1. single Ru interstitial in amorphous sp² BN, charge state +1, averaged over cells: DFT-r2SCAN (remark: not checked against measurements; the glass is a bond-switching model; an electronic state is unsure; a saddle is unconfirmed) effective migration barrier over 10 Å, measured from the lowest site 2.04 eV
2. additional ruthenium atom in the amorphous Nb₂O₅ matrix, charge state 0, averaged over cells: HSE06 on r²SCAN geometries (remark: not checked against measurements; a learned potential made the glass) effective migration barrier over 10 Å, measured from the lowest site 2.27 eV
3. additional copper atom in the amorphous Na₂Si₂O₅ matrix, charge state +1, averaged over cells: PBEsol on r²SCAN geometries (remark: not checked against measurements; a learned potential made the glass; a saddle is unconfirmed; a lower path may be missing) effective migration barrier over 10 Å, measured from the lowest site 1.83 eV
4. additional sodium atom in the amorphous Y₂Si₂O₇ matrix, charge state +1, averaged over cells: r²SCAN+rVV10 on r²SCAN geometries (remark: not checked against measurements; a learned potential made the glass; a lower path may be missing) effective migration barrier over 10 Å, measured from the lowest site 2.66 eV
5. an extra Sr atom in hydrogenated amorphous silicon nitride (SiN:H) with 20% H, charge 0, mean over cells: DD-PBE0 on r²SCAN geometries (remark: not checked against measurements; the glass is a bond-switching model; a lower path may be missing; the guest binds to a flaw of the glass in some cells) effective migration barrier over 10 Å, measured from the lowest site 3.59 eV
6. additional molybdenum atom in the amorphous InGaZnO₄ matrix, charge state +5, averaged over cells: DFT-r2SCAN (remark: not checked against measurements; a learned potential made the glass; charge or spin leaves the guest in some cells; a saddle is unconfirmed; a lower path may be missing) effective migration barrier over 10 Å, measured from the lowest site 6.92 eV
7. additional nickel atom in the amorphous Al₂O₃ matrix, charge state +1, averaged over cells: DFT-r2SCAN (remark: not checked against measurements; a learned potential made the glass; a lower path may be missing) effective migration barrier over 10 Å, measured from the lowest site 2.29 eV
8. additional lithium atom in the amorphous MgAl₂O₄ matrix, charge state +1, averaged over cells: HSE06 on r²SCAN geometries (remark: not checked against measurements; a learned potential made the glass) effective migration barrier over 10 Å, measured from the lowest site 1.61 eV
9. an extra Li atom in amorphous Si2N2O, charge +1, mean over cells: PBEsol on r²SCAN geometries (remark: not checked against measurements; a learned potential made the glass; may be too low, as a lower state was found; the guest binds to a flaw of the glass in some cells) effective migration barrier over 10 Å, measured from the lowest site 1.21 eV
10. additional rubidium atom in the amorphous SiO₂ matrix, charge state +1, averaged over cells: DD-PBE0 on r²SCAN geometries (remark: the same calculation in r2SCAN missed its lab check; a learned potential made the glass) effective migration barrier over 10 Å, measured from the lowest site 0.98 eV
11. cobalt interstitial in amorphous SiOCN with 11% hydrogen, charge state 0, averaged over cells: HSE06 on r²SCAN geometries (remark: not checked against measurements; the glass is a bond-switching model; a lower path may be missing) effective migration barrier over 10 Å, measured from the lowest site 2.39 eV
12. extra Al atom in porous OSG (SiCOH) with CH3:Si = 2:3, charge state +1, averaged over cells: PBEsol on r²SCAN geometries (remark: not checked against measurements; the glass is a bond-switching model) effective migration barrier over 10 Å, measured from the lowest site 3.26 eV
13. interstitial Cu atom in OSG (SiCOH) with two methyl groups per three Si atoms, charge state +1, averaged over cells: DFT-r2SCAN (remark: not checked against measurements; the glass is a bond-switching model) effective migration barrier over 10 Å, measured from the lowest site 0.78 eV
14. copper interstitial in hydrogenated silicon nitride glass (SiN:H), 20 at.% hydrogen, charge state +1, averaged over cells: DD-PBE0 on r²SCAN geometries (remark: not checked against measurements; the glass is a bond-switching model; the guest binds to a flaw of the glass in some cells) effective migration barrier over 10 Å, measured from the lowest site 1.36 eV
15. additional copper atom in the amorphous Nb₂O₅ matrix, charge state +2, averaged over cells: DD-PBE0 on r²SCAN geometries (remark: not checked against measurements; a learned potential made the glass) effective migration barrier over 10 Å, measured from the lowest site 1.21 eV
16. interstitial Rb solute atom in hydrogenated amorphous silicon carbonitride SiCN:H (39% H), charge state +1, averaged over cells: r²SCAN+rVV10 on r²SCAN geometries (remark: not checked against measurements; the glass is a bond-switching model) effective migration barrier over 10 Å, measured from the lowest site 0.84 eV
17. additional gallium atom in the amorphous SiO₂ matrix, charge state +1, averaged over cells: PBEsol on r²SCAN geometries (remark: the same calculation in r2SCAN missed its lab check; a learned potential made the glass) effective migration barrier over 10 Å, measured from the lowest site 0.52 eV
18. additional copper atom in the amorphous Si₂N₂O matrix, charge state +1, averaged over cells: DFT-r2SCAN (remark: not checked against measurements; a learned potential made the glass; the guest binds to a flaw of the glass in some cells) effective migration barrier over 10 Å, measured from the lowest site 1.84 eV
19. additional copper atom in the amorphous LaAlO₃ matrix, charge state +1, averaged over cells: DFT-r2SCAN (remark: not checked against measurements; a learned potential made the glass) effective migration barrier over 10 Å, measured from the lowest site 1.71 eV
20. additional molybdenum atom in the amorphous Si₄O₅N₂ matrix, charge state 0, averaged over cells: r²SCAN+rVV10 on r²SCAN geometries (remark: not checked against measurements; a learned potential made the glass; a lower path may be missing) effective migration barrier over 10 Å, measured from the lowest site 3.59 eV
21. an extra Ni atom in hydrogenated amorphous silicon nitride (SiN:H) with 20% H, charge +1, mean over cells: PBEsol on r²SCAN geometries (remark: not checked against measurements; the glass is a bond-switching model) effective migration barrier over 10 Å, measured from the lowest site 1.56 eV
22. an extra In atom in amorphous silicon oxycarbide with 9% C and no H, charge +1, mean over cells: PBEsol on r²SCAN geometries (remark: not checked against measurements; the glass is a bond-switching model; a lower path may be missing) effective migration barrier over 10 Å, measured from the lowest site 1.27 eV
23. additional rubidium atom in the amorphous Al₂O₃ matrix, charge state +1, averaged over cells: PBEsol on r²SCAN geometries (remark: not checked against measurements; a learned potential made the glass; a lower path may be missing) effective migration barrier over 10 Å, measured from the lowest site 4.47 eV
24. an extra Al atom in amorphous AlN, charge +3, mean over cells: PBEsol on r²SCAN geometries (remark: not checked against measurements; a learned potential made the glass; a lower path may be missing) effective migration barrier over 10 Å, measured from the lowest site 3.40 eV
25. additional aluminum atom in the amorphous Ta₃N₅ matrix, charge state +3, averaged over cells: r²SCAN+rVV10 on r²SCAN geometries (remark: not checked against measurements; a learned potential made the glass; a lower path may be missing) effective migration barrier over 10 Å, measured from the lowest site 3.34 eV
26. calcium interstitial in hydrogenated silicon nitride glass (SiN:H), 20 at.% hydrogen, charge state 0, averaged over cells: PBEsol on r²SCAN geometries (remark: not checked against measurements; the glass is a bond-switching model; the guest binds to a flaw of the glass in some cells; a lower path may be missing) effective migration barrier over 10 Å, measured from the lowest site 2.41 eV
27. additional tin atom in the amorphous InGaZnO₄ matrix, charge state +4, averaged over cells: r²SCAN+rVV10 on r²SCAN geometries (remark: not checked against measurements; a learned potential made the glass; a lower path may be missing) effective migration barrier over 10 Å, measured from the lowest site 3.73 eV
28. an extra Ru atom in amorphous Y2Si2O7, charge 0, mean over cells: DD-PBE0 on r²SCAN geometries (remark: not checked against measurements; a learned potential made the glass; a saddle is unconfirmed) effective migration barrier over 10 Å, measured from the lowest site 2.67 eV
29. an extra Ni atom in amorphous Si3N4, charge +1, mean over cells: r²SCAN+rVV10 on r²SCAN geometries (remark: not checked against measurements; a learned potential made the glass; the guest binds to a flaw of the glass in some cells; a lower path may be missing) effective migration barrier over 10 Å, measured from the lowest site 2.44 eV
30. single Cu interstitial in borosilicate glass containing four B per 15 Si atoms, charge state +1, averaged over cells: r²SCAN+rVV10 on r²SCAN geometries (remark: not checked against measurements; the glass is a bond-switching model) effective migration barrier over 10 Å, measured from the lowest site 0.69 eV
31. additional copper atom in the amorphous HfSiO₄ matrix, charge state +1, averaged over cells: r²SCAN+rVV10 on r²SCAN geometries (remark: not checked against measurements; a learned potential made the glass) effective migration barrier over 10 Å, measured from the lowest site 1.07 eV
32. additional iridium atom in the amorphous Si₃N₄ matrix, charge state +1, averaged over cells: PBEsol on r²SCAN geometries (remark: not checked against measurements; a learned potential made the glass; the guest binds to a flaw of the glass in some cells; a lower path may be missing) effective migration barrier over 10 Å, measured from the lowest site 3.68 eV